{"compound": "Sr3Pt2Ga", "space_group": "Pnma, no. 62", "system": "neutral vacant gallium site, at the Ga-rich extreme", "method": "r2SCAN meta-GGA", "defect formation energy [eV]": 1.31}
{"compound": "ZnMnSi2O6", "space_group": "P21/c, no. 14", "system": "neutral vacant oxygen site, at the O-rich extreme", "method": "r2SCAN+U", "defect formation energy [eV]": 5.59}
{"compound": "AgInS2", "space_group": "Pna21", "system": "neutral S vacancy, S-rich", "method": "r2SCAN meta-GGA", "defect formation energy [eV]": 2.11}
{"compound": "Pt2Sn3", "space_group": "P63/mmc, no. 194", "system": "neutral vacant tin site, at the Sn-rich extreme", "method": "r2SCAN meta-GGA", "defect formation energy [eV]": 1.16}
{"compound": "Mg2Ga2Se5", "space_group": "P-3m1, no. 164", "system": "neutral vacant gallium site, at the Ga-rich extreme", "method": "r2SCAN+rVV10", "defect formation energy [eV]": 3.55}
{"compound": "Ti8Hg4CN3", "space_group": "P-3m1", "system": "neutral N vacancy, N-rich", "method": "r2SCAN meta-GGA", "defect formation energy [eV]": 4.93}
{"compound": "face-centered cubic metallic rhodium", "system": "neutral single vacancy, at the Rh-rich extreme", "experiment": "Rh (Fm-3m): vacancy formation energy 1.71 eV", "method": "r2SCAN meta-GGA", "defect formation energy [eV]": 1.78}
{"compound": "Ag2In2SeS3", "space_group": "C2, no. 5", "system": "neutral vacant indium site, at the In-rich extreme", "method": "r2SCAN meta-GGA", "defect formation energy [eV]": 4.36}